FeSnAl (space group I4mm) / PBEsol / density 7.310 g/cc / mean distance to the closest neighbouring atom 2.613 angstrom / unit cell dimension a 3.288 angstrom / mean distance d$_{avg}$ of the 14 nearest atoms from the Sn site 2.916 angstrom
wurtzite-derived Zn$_{2}$PN$_{3}$, uniaxial strain ∥ [100]: +1.2% / r2SCAN / volume 10.5 Å³/atom
monoclinic TiZrN$_{2}$ (space group C2/m) / r2SCAN / volume 10.9 Å³/atom
GdAu2Li (space group Fm-3m) / PBEsol / formation energy per atom -0.66 eV/atom
tetragonal Fe$_{3}$GeO$_{4}$ (space group I-42m), under an applied pressure of 1.5 GPa / r2SCAN (remark: not the ground state) / volume 12.6 Å³/atom
HfV5 (space group P2/m), on the lattice of TiV5 / PBEsol / DOS within ~0.2 eV of E$_{F}$ 1.630 states/eV per atom
Ruddlesden–Popper Li$_{2}$SrNb$_{2}$O$_{7}$ (space group I4/mmm), (001) plane strained biaxially by +1%, remaining dimensions unchanged / HSE06 / mean distance to the closest neighbouring atom 2.033 angstrom / shortest Li–neighbor distance in the first coordination shell 2.078 angstrom / maximum first-shell Li–neighbour separation r$_{max}$ 2.078 angstrom
tetragonal Sc$_{5}$Sb$_{4}$S (space group I4/m) / HSEsol / volume 23.0 Å³/atom
tetragonal Rh$_{2}$CoPb (space group I4/mmm) / r2SCAN (remark: doubtful: it relaxed to a cell whose proportions differ from the given one's by over 8%) / DOS within ~0.2 eV of E$_{F}$ 0.362 states/eV per atom / average v$_{F}$ 5.993 10⁵ m/s / spin polarization near E$_{F}$ -9.80 % / largest local spin magnetic moment μ$_{spin}$ 2.114 Bohr magnetons
orthorhombic MgIrRuNiC (space group Pmmm) / OFR2 / DOS within ~0.2 eV of E$_{F}$ 0.821 states/eV per atom
cubic Sc$_{2}$Nb$_{2}$O$_{7}$ (space group Fd-3m) / MACE-MPA-0 (machine-learned potential) (remark: without LO-TO splitting) / highest phonon wavenumber at q = 0 (without LO–TO splitting) 650 cm-1
orthorhombic RuNi$_{3}$Ge$_{2}$Si$_{2}$ (space group Amm2) / SG4 / DOS within ~0.2 eV of E$_{F}$ 0.209 states/eV per atom
orthorhombic In$_{3}$Ga$_{2}$PSb$_{4}$ (space group Imm2) / PET-MAD-S 1.6 (machine-learned potential) / frequency of the lowest Γ-point optical mode (negative values denote imaginary frequencies) 35.64 cm-1
rhombohedral GaAl$_{4}$PSb$_{4}$ (space group R3m) / PBEsol / formation energy per atom -0.15 eV/atom
orthorhombic Sr$_{2}$Cu$_{2}$SnGe$_{3}$ (space group Amm2) / PBEsol / formation energy per atom -0.45 eV/atom
Hf4SnS5Se5 (space group P3m1) / SevenNet-0+D3(BJ) (machine-learned potential) / arithmetic mean of the Voigt and Reuss shear moduli 21.58 GPa / aggregate Young's modulus Y (VRH) 54.59 GPa / elastic tensor component C$_{11}$ 113.3 GPa / elastic tensor component C$_{12}$ 35.73 GPa / elastic tensor component C$_{13}$ 15.34 GPa / elastic tensor component C$_{33}$ 40.26 GPa